DFT results

- quartz (SiO2) (space group P3221, trigonal), Hf-P pair (Hf_Si–P_Si), charge 0, spin 1/2, about C1 symmetry, nucleus: O with 1 P at 1.60 Å and 1 Si at 1.64 Å, 1.6 Å from the atom with the most spin: r2SCAN on HSE06 geometries (remark: this charge is never the stable one) ¹⁷O quadrupolar coupling constant CQ -7.25 MHz, net unpaired spin inside the atomic Voronoi polyhedron 0.035 electrons
- amorphous In-Ga oxide (In:Ga = 2:1), 17 O atoms (those within 4 Å of the defect) at an O vacancy holding two H (charge 0; as two H on metals; the missing O was bonded to 2 In and 2 Ga; nearest metals In at 1.9 Å, Ga at 2.1 Å, In at 2.1 Å, Ga at 2.9 Å and Ga at 3.4 Å): DFT-r2SCAN (remark: not checked against measurements; a learned potential made the glass; includes a lasting rearrangement of the glass) mean initial-state ΔEB(O 1s) relative to the same atoms with no defect -0.08 eV
- clean Al(111), band of the symmetric Si-C stretch of CH3 bonded to Si (one mode per cell) at the reacting site after the step SiMe3* → SiMe2* + Me* (earlier: SiMe3(NMe2) dissociates at its bond to NMe2), 1.1 nm² cell: rev-vdW-DF2 (remark: not checked against measurements; the product may have lower forms) infrared intensity I⊥ (per cell, field perpendicular to the surface plane) 9.7 km/mol
- amorphous In-Zn oxide (In:Zn = 1:3), O atom (neighbours Zn at 1.85 Å (which has 3 O), Zn at 1.89 Å (4 O), Zn at 1.89 Å (4 O); 3.74 Å from the defect) at an O vacancy (charge 0; the missing O was bonded to 1 In and 3 Zn; nearest metals Zn at 1.8 Å, Zn at 1.9 Å, In at 2.2 Å, Zn at 2.8 Å and Zn at 3.4 Å), 1 eV broadening, energy scale calibrated to ZnO's measured peak: r2SCAN with a full core hole (remark: such values missed their lab check; a learned potential made the glass) E_onset (O K-edge, σ = 0.25 Mb) 531.74 eV, O K-edge XAS centroid (528–548 eV) 538.72 eV, energy position of peak 1 of 4 in the O K-edge X-ray absorption near-edge structure 534.7 eV, hν at the 2nd of 4 O K-edge absorption maxima 536.9 eV, O K-edge XAS peak energy E_peak (3rd of 4) 539.9 eV, O K-edge XAS peak position (4th of 4 peaks) 544.1 eV
- β-Ga2O3 (space group C2/m, monoclinic), Nb at the Ga position (Nb_Ga), charge +1, spin 1/2, on the Ga site with 6 O at a mean 2.00 Å, about Cs symmetry, nucleus: O with 2 Ga at 1.85 to 1.97 Å and 1 Nb at 2.00 Å, 2.0 Å from the atom with the most spin, mean of 2 alike: PBEsol on HSE06 geometries ¹⁷O isotropic hyperfine coupling constant 3.93 MHz, ¹⁷O anisotropic HFCC A_aniso (A∥ = A_iso + 2A_aniso) -3.99 MHz, ¹⁷O quadrupolar coupling constant CQ -3.10 MHz, net unpaired spin inside the atomic Voronoi polyhedron 0.041 electrons
- amorphous ternary oxide containing gallium and zinc in a mole ratio of 1 to 5, Zn atom (bonded to 4 O at 1.93 to 2.14 Å), defect-free, quenched sample 5: DFT-r2SCAN (remark: such values missed their lab check; a learned potential made the glass) ⁶⁷Zn NQCC (C_Q) 21.7 MHz, asymmetry parameter η of the electric field gradient tensor 0.83
- europium-doped HfO2 in the polar Pca2_1 phase, Eu on 18.8% of cation sites with compensating V_O on 4.69% of O sites, stress-free, one quasi-random Hf26Eu6O61 cell, single domain, axis 1 the long one and 3 along the polarization as counted from fluorite: DFT-PBEsol (remark: not checked against measurements; the polar phase is strongly distorted; a more distorted form of the stress-free polar phase is lower) elastic stiffness coefficient c11 (Voigt notation) 315 GPa, elastic stiffness coefficient c22 (Voigt notation) 355 GPa, elastic stiffness coefficient c33 (Voigt notation) 351 GPa, elastic stiffness coefficient c23 (Voigt notation) 124 GPa, elastic stiffness coefficient c13 (Voigt notation) 111 GPa, elastic stiffness coefficient c12 (Voigt notation) 129 GPa
- Mo3Si (molybdenum silicide) (space group Pm-3n, cubic), P in an interstitial position (P_i), another low site, P next to 5 Mo and 2 Si, host Mo displaced off the lattice sites, 1.22 Å from the nearest ideal Mo site: r2SCAN+rVV10 on rescaled r2SCAN geometries (remark: not checked against measurements) energy relative to r2SCAN's most stable site (P next to 1 Si and 3 Mo, host Si displaced off the lattice sites), without zero-point energy 0.10 eV
- Si-Ge bond breaking by H2O, with assistance from NH3, in the water-solvated Si(OH)3-GeH3 cluster model of SiGe, 3 further explicit waters, etchant at 1 mol/L, associative path: ωB97M-V/SMD//B3LYP-D4 (remark: this method missed its lab check; ωB97M-V's barriers for Ge and SiGe are far above those from measured etch rates) gas-phase electronic contribution to ΔG‡ at 25 °C -55.5 kJ/mol, continuum solvation correction ΔΔG_solv to the free-energy barrier at 25 °C 43.0 kJ/mol, zero-point correction to the Gibbs free energy barrier at 25 °C 13.4 kJ/mol, thermal correction to ΔH‡ at 25 °C (ZPE not included) -2.8 kJ/mol, entropic contribution (−TΔS‡) to the Gibbs free energy of activation at 25 °C 60.1 kJ/mol
- ordered Hf0.5Zr0.5O2 (space group Pc, monoclinic), Al-Ta pair (Al_Zr–Ta_Hf), polar orthorhombic phase, Hf and Zr in alternate (001) planes, charge -1, spin 1/2, about C1 symmetry, nucleus: Hf with 7 O at 2.09 to 2.32 Å, 3.42 Å from the atom with the most spin: r2SCAN on HSE06 geometries (remark: hardly checked against measurements for such a metal; the isotropic part lacks core polarization) ¹⁷⁷Hf Fermi contact hyperfine interaction 7.33 MHz, ¹⁷⁷Hf dipolar HFC A_dip (A∥ = A_iso + 2A_dip) -0.52 MHz
- intermetallic Ni2Al3 (space group P-3m1, trigonal), vacancy-mediated migration of Co, on Al's site, paired with a vacancy of Al, rich limits set by the pure elements or spontaneous vacancies, ignoring other compounds: PBEsol on r2SCAN geometries (remark: the same calculation in r2SCAN missed its lab check; an upper bound; diffusion in real samples may be far faster) Ni-rich activation energy for diffusion via equilibrium vacancies 2.80 eV, Al-rich activation energy for diffusion via equilibrium vacancies 3.83 eV
- Ti in fcc Rh (at the Σ3 (112)[1-10] STGB), substituting for Rh, 2.83 solute atoms per nm²: LAK + Landauer transport (remark: the same calculation in r2SCAN missed its lab check on pure metals' clean boundaries; may not be converged) change in specific resistance relative to the clean grain boundary 0.090 fΩ m², area-normalized resistance 0.438 fΩ m², average reflection probability R 50.5 %, Landauer conductance divided by cross-sectional area 1.154 ×10¹⁵ S/m²
- amorphous In-Zn oxide (In:Zn = 1:5), Zn atom (bonded to 4 O; 3.89 Å from the defect) at an O vacancy holding one H (charge +1; as H on metal; the missing O was bonded to 4 Zn; nearest metals Zn at 1.9 Å, Zn at 2.0 Å, Zn at 2.2 Å, Zn at 2.3 Å and Zn at 2.7 Å): LAK on r2SCAN geometries (remark: such values missed their lab check; a learned potential made the glass) ⁶⁷Zn NQCC (C_Q) 35.9 MHz
- bare Si(100), with buckled dimers (p(2×2)), surface Si atom (bonded to 3 Si, and to I of the adsorbate; 0.4 Å below the adsorbate-free surface's top heavy atom; one of 3 alike) beside intact adsorbed TiI4, coverage 0.85 per nm²: r2SCAN on r2SCAN+rVV10 geometries (remark: at best metastable, as a reacted form is lower) initial-state Bader charge of Si (no core hole) 0.13 e, spread of the Si 2p3/2 initial-state shifts across like atoms (highest minus lowest) 0.32 eV
- a-InGaZnO4 surface at a coverage of 6.9 OH/nm², band of the Ga-O stretch of OH bonded to Ga (the lower in wavenumber of 2 such; one mode per cell) at the reacting site before the step O-GaMe2* + H2O → O-GaMe(OH)* + CH4 (earlier: GaMe3 binds at O-H and loses Me as CH4), 1.2 nm² cell: DFT-PBEsol (remark: not checked against measurements; one small patch, and a learned potential made the glass; noisy force constants) infrared intensity I⊥ (per cell, field perpendicular to the surface plane) 11 km/mol
- O2* → 2 O* step over Ir(211) with ethylcyclopentadienyl (EtCp) preadsorbed at 1.6 ligands/nm², 1.82 nm² cell: RPBE//rev-vdW-DF2 (remark: no saddle was found on the path; the clean surface's cell may differ in width) change in peak energy of the proposed reaction pathway from the clean surface, both referenced to the gas phase -0.07 eV